DFT results

| compound | case | theory | remark | passivation reaction energy (negative if exothermic) exchanging atoms with orthorhombic S8 (Fermi level at mid-gap of amorphous InGaZnO4) [eV] | E_pass for H2S passivation with H2 evolution, negative if exothermic, EF = midgap of amorphous InGaZnO4 [eV] |
|---|---|---|---|---|---|
| V_O with added S near the a-SiO2/a-InGaZnO4 interface (model 2) | 2.3 Å into the amorphous InGaZnO4 from interface 1 | DFT-r2SCAN | one site in one model; the defect moves or rebonds away from this site; an unsure charge correction; a lower structure may be missing; not checked against measurements | 1.28 | 1.56 |
| missing O atom with S added, near the boundary of amorphous Al2O3 on amorphous InGaZnO4 | 0.2 Å into the amorphous InGaZnO4 from interface 1 | DFT-r2SCAN | one site in one model; a lower structure may be missing; includes a wider rearrangement of the stack; not checked against measurements | -0.48 | -0.20 |